| Crystal | Symmetry | Theory | Result |
|---|---|---|---|
| C4H2O2SCl2 | C2/c | r2SCAN+D4 | formation enthalpy -0.20 eV/atom |
| RbAgC2 | P4/mmm, tetragonal | DD-RSH-CAM with spin-orbit coupling | calculated band gap E_g 5.04 eV |